Simulation summary

compound & symmetry & case & theory & calculated VBM–CBM gap [eV] \\
\hline
Sc2CI2 & No. 164 & (0001) in-plane biaxial strain of -1.5% & HSE06+D3 & 0.49 \\
CsRbPtCl4Br2 & No. 119 & - & hybrid DFT (HSE06) & 2.89 \\
Ta3VNi2 & No. 42 & - & hybrid DFT (HSE06) & 0.00 \\
NbTi2Si3C6 & No. 156 & - & MGGAC & 0.00 \\
InGa3Sb2As2 & No. 156 & - & PBEsol+D3 & 0.00 \\
V5Ge & No. 65 & - & hybrid DFT (HSE06) & 0.00 \\
Ba5MgTe5S & No. 8 & - & WC & 1.46 \\
TiSiO4 & I41/a & +4.5% uniaxial strain along [110] & revTPSS & 2.40 \\